DFT results

AgPd2Zn (space group Fm-3m) by rMS-RPBEl -> average volume per atom 15 Å3/atom
Sr$_3$Al$_2$SnGe (strontium aluminum tin germanide) (space group Imm2, orthorhombic) by r2SCAN meta-GGA -> average volume per atom 30 Å3/atom
Re-W-Cr compound ReWCr$_{10}$ (space group P$\bar{1}$, triclinic) by DFT (PBEsol) -> average volume per atom 12 Å3/atom
ScAlN$_2$ (scandium aluminum nitride) (space group C2/m, monoclinic) by DFT (PBEsol) -> average volume per atom 10 Å3/atom
LaIr$_2$AsSi (space group I4mm, tetragonal) by HSE06 hybrid DFT -> average volume per atom 18 Å3/atom
NbMo2Se4Te2 (space group P3m1) by rev-vdW-DF2 -> average volume per atom 23 Å3/atom
Pd-Ni compound PdNi$_4$ (space group C2/m, monoclinic) by DFT (PBEsol) -> average volume per atom 11 Å3/atom
Ca2MnCl6 (space group R-3) by DFT-LDA -> average volume per atom 24 Å3/atom
C$_6$H$_8$Cl$_2$N$_2$Ni (space group P2/c, monoclinic), pressure: 6 GPa by rVV10 -> average volume per atom 9 Å3/atom
ZrTeHI (space group R3m) by rev-vdW-DF2 -> average volume per atom 23 Å3/atom
Ag-Au-Sn compound Ag$_2$AuSn$_4$ (space group C2/m, monoclinic) by r2SCAN meta-GGA -> average volume per atom 24 Å3/atom
Ta-Mo compound TaMo$_3$ (space group Fm$\bar{3}$m, cubic) by EAM (force field) -> average volume per atom 16 Å3/atom
C$_7$H$_4$Cl$_2$Se (space group P2$_1$/m, monoclinic) by r2SCAN+D3(BJ) -> average volume per atom 13 Å3/atom
Ag$_2$SbAlSe$_4$ (space group Ama2, orthorhombic) by r2SCAN meta-GGA -> average volume per atom 28 Å3/atom
LuCoGaO4 (space group Cm) by DFT (PBEsol) -> average volume per atom 12 Å3/atom
W4Ru3Al (space group Pmmm) by r2SCAN meta-GGA -> average volume per atom 15 Å3/atom
Mg-Pd-Sn compound MgPd$_5$Sn (space group P4/mmm, tetragonal) by r2SCAN meta-GGA -> average volume per atom 17 Å3/atom
Pb3SSe2 (space group C2/c) by r2SCAN meta-GGA -> average volume per atom 29 Å3/atom
Pd3Pb4 (space group R-3m) by vdW-DF2 -> average volume per atom 27 Å3/atom
Pb$_3$Cd$_5$S$_8$ (lead cadmium sulfide) (space group P3m1, trigonal) by r2SCAN meta-GGA -> average volume per atom 29 Å3/atom
Y-Au-Zn compound YAuZn (space group Pnma, orthorhombic) by HSE06 hybrid DFT -> average volume per atom 21 Å3/atom
Sr-Ir-Pt-Tl compound Sr$_2$IrPt$_3$Tl$_4$ (space group P$\bar{4}$m2, tetragonal) by vdW-DF-C09 -> average volume per atom 24 Å3/atom
ZnCu7 (space group Fm-3m) by DFT (PBEsol) -> average volume per atom 12 Å3/atom
Ti-Cu-Al compound Ti$_2$CuAl$_2$ (space group I4mm, tetragonal), ε$_{biax}$ = +2% in the (001) plane by r2SCAN meta-GGA -> average volume per atom 15 Å3/atom
UZn2P2O10 (space group C2/m) by HISS -> average volume per atom 13 Å3/atom
BaFe$_4$InO$_7$ (barium iron indium oxide) (space group F$\bar{4}$3m, cubic) by MACE-MPA-0 (machine-learned potential) (remark: not the ground state) -> average volume per atom 15 Å3/atom
Au-Bi compound Au$_2$Bi$_3$ (space group P6$_3$/mmc, hexagonal) by HISS -> average volume per atom 27 Å3/atom
TaAg8 (space group I4/mmm) by EAM (force field) -> average volume per atom 18 Å3/atom
PtNi$_3$S$_6$ (platinum nickel sulfide) (space group R3, rhombohedral) by DFT (PBEsol) -> average volume per atom 15 Å3/atom
Mo-Ni compound MoNi$_7$ (space group Fm$\bar{3}$m, cubic), ε$_{biax}$ = -1.5% in the (001) plane by DFT (PBEsol) -> average volume per atom 11 Å3/atom
Na2ScSbS4 (space group P2/m) by rMS-RPBEl -> average volume per atom 22 Å3/atom
B$_4$PAsSb$_2$ (space group Pmm2, orthorhombic) by DFT (PBEsol) -> average volume per atom 15 Å3/atom